DFT results

crystal & symmetry & functional & cell volume per atom [Å³/atom] \\
\hline
monoclinic Sn$_2$AgPdCa & C2, no. 5 & r²SCAN & 23.9 \\